Computed values

trigonal AgZrSe2 (P-3m1) by optB88-vdW → formation energy -0.9 eV per atom
orthorhombic Cd4SeTe3 (Cmmm) by revTPSS (remark: doubtful: it includes the strain energy of another functional's geometry) → formation energy -0.3 eV per atom
orthorhombic Ti2MoSi (Ama2) by PET-MAD-S 1.6 (machine-learned potential) → formation energy -0.5 eV per atom
HgZn5S4Te2 (Cm) by r²SCAN → formation energy -0.7 eV per atom
orthorhombic Ti2Nb2CN3 (Amm2) by MACE-MPA-0 (machine-learned potential) → formation energy -1.0 eV per atom
trigonal IrRuCu2Al4 (P3m1) by r²SCAN+SOC → formation energy -0.4 eV per atom
hexagonal BaCd3Se4 (P63/mmc) by rVV10 (remark: doubtful: it includes the strain energy of another functional's geometry) → formation energy -0.8 eV per atom
cubic BaNbO3 by r²SCAN → formation energy -3.2 eV per atom
monoclinic AgSbSe (C2/m) by PET-OMat-S (machine-learned potential) → formation energy -0.1 eV per atom
tetragonal KRb2F3 (I4/mmm) by PBEsol → formation energy -2.4 eV per atom
trigonal SrCa2Mg6N6 (P-31m) by LDA (remark: doubtful: it includes the strain energy of another functional's geometry) → formation energy -1.1 eV per atom
monoclinic YSc2AlInN5 (Cm) by LDA (remark: doubtful: it includes the strain energy of another functional's geometry) → formation energy -1.6 eV per atom